Computed values

formula & symmetry & method & volume [Å³/atom] \\
\hline
Ti$_2$Ag$_5$ & R$\bar{3}$m, #166 & DFT-PBEsol & 16.7 \\
Hf$_2$Fe$_7$ & C2/m, #12 & DFT-PBEsol & 12.9 \\